Within LAK, Mo3N5W2 (space group P-6m2) is found to have an average DOS within approximately ±0.4 eV of the Fermi level of 0.534 states/eV per atom.
CaGe2MgSc (space group Cmmm) was studied in PBE, where its average DOS within approximately ±0.4 eV of the Fermi level equals 0.485 states/eV per atom.
Within r2SCAN, a neutral H interstitial in Ti2SiGe (space group Pmmm) (32-atom cell) is found to have an average DOS within approximately ±0.4 eV of the Fermi level of 0.549 states/eV per atom.
Within WC, an O-on-N substitution in MoN2Ta (space group P6_3/mmc) (25% O-doped) is found to have an average DOS within approximately ±0.4 eV of the Fermi level of 0.286 states/eV per atom.
Within r²SCAN+D3(BJ), a Sb-on-Te substitution in PtSe3TeZr (space group P3m1) (substituted fraction x = 1/4) is found to have an average DOS within approximately ±0.4 eV of the Fermi level of 0.330 states/eV per atom.
Within WC, Co3Pt2Al (space group P2/m) is found to have an average DOS within approximately ±0.4 eV of the Fermi level of 1.222 states/eV per atom, a spin polarisation in the vicinity of the Fermi level of -61.77 % and a maximum spin magnetic moment on a single atom of 1.596 μ_B.
Within PBEsol, a two-dimensional structure of S3SeWZr is found to have an average DOS within approximately ±0.4 eV of the Fermi level of 0.501 states/eV per atom.
Within PBEsol, HfTiTa4Nb2C8 (space group P-1) is found to have an average DOS within approximately ±0.4 eV of the Fermi level of 0.313 states/eV per atom and an energy of mixing ΔE_mix (reference states: TiTa2NbC4 and HfTa2NbC4, both in space group C2/m) of 4.121 meV/atom.